W (Im-3m); WC; density of states within about 0.4 eV of the Fermi level: 0.474 states/eV per atom